Calculated properties

rhombohedral NiCr2GeO6 (R3, No. 146) by r2SCAN+U => magnetization M 0.0 μB per atom
tetragonal ZnH2(221) surface (P42/mnm, No. 136) by r²SCAN => surface energy 0.3 J m⁻²
monoclinic CsAlTe2 (C2/c, No. 15), temperature: 300 by Boltzmann equation in r2SCAN => directionally averaged lattice thermal conductivity κL at 300 K from the r2SCAN phonon BTE 0.44 W m⁻¹ K⁻¹, lattice contribution to the thermal conductivity along the least conducting axis at 300 K, calculated by solving the BTE with the r²SCAN functional 0.25 W m⁻¹ K⁻¹, highest-to-lowest directional ratio of lattice thermal conductivity κl at 300 K obtained by solving the BTE with r2SCAN force constants 2.20, mean fractional phonon linewidth ⟨Γ/ω⟩ at T = 300 K from r²SCAN 3.5 %, relative coherence contribution to the lattice thermal conductivity at 300 K (r2SCAN) 26 %
monoclinic Ti3Nb2CN4 (C2/m, No. 12) by r²SCAN => mass density 6.51 g/cm³, energy of cohesion 6.87 eV per atom, density of states at the Fermi level 0.399 per eV per atom
orthorhombic ReCoSi3 (Pbcn, No. 60) by Meep, on r2SCAN => WGP ER (λ = 365 nm) 42.7 dB, transmission of the wire grid at 365 nm 59 %
trigonal Pb4La4Ti7O24 (P3, No. 143) by r2SCANh => theoretical min. direct gap 3.28 eV, theoretical Eg (with SOC) 3.26 eV, mass density 7.32 g/cm³, energy above the convex hull of competing phases 32 meV atom⁻¹
orthorhombic InGe2P (Pmn21, No. 31) by r2SCAN+rVV10 => static relative permittivity 15
tetragonal AgMg2GaS4 (I-42m, No. 121) by r²SCAN => E_form -1.1 eV per atom
Na2MgZnP2 (Pna21) by TASK => theoretical Eg,dir^TASK − Eg,fund^TASK 0.20 eV
tetragonal GaIrTeO6 (P42nm, No. 102), temperature: 300, mass of: Ir, mass: 114.8 by Boltzmann equation in r2SCAN, with Ir's mass set to 114.8 (remark: without scattering by electrons) => phonon thermal conductivity along the b axis at T = 300 K from r²SCAN Boltzmann transport calculations with the mass of one atomic species modified 21.03 W m⁻¹ K⁻¹, lattice thermal conductivity along the c axis at 300 K (BTE, r2SCAN, one element's mass modified) 27.46 W m⁻¹ K⁻¹
monoclinic PtHfS4 (P2/m, No. 10) by r2SCAN+rVV10 => mass density 6.72 g/cm³, energy above the convex hull of competing phases 92 meV atom⁻¹, energy of cohesion 5.22 eV per atom
cubic Ga4Si3P4N12 (P-43n, No. 218) by r²SCAN => incompressibility 178 GPa
trigonal NaTlBi2 (P-3m1, No. 164) by HSE06, intrinsic part, bands filled at 300 K => spin-Hall conductivity (SHC) at the HSE06 level 277 ħ/e S/cm, σSH (HSE06, spin ∥ spin current) 120 ħ/e S/cm
SrCaPbZr3O9 (Pnma) by r²SCAN => E_form -3.3 eV per atom
orthorhombic GaBO3 (Cmcm, No. 63) by r²SCAN => theoretical electronic band gap 4.2 eV
cubic Mg2RhSb (Fm-3m, No. 225) by r²SCAN => magnetization M 0.0 μB per atom